DFT results

DFT (r2SCAN) run on amorphous In-Ga-Zn oxide (In:Ga:Zn = 4:1:1), Ga atom (neighbours O at 1.85, 1.89, 1.90, 1.91 and 2.13 Å; nearest metal Ga at 2.88 Å), defect-free, quenched sample 4 (remark: not checked against measurements; a learned potential made the glass) finished: Ga 1s XPS binding energy shift (initial-state approximation) referenced to the mean of all Ga sites in the defect-free film = -0.02 eV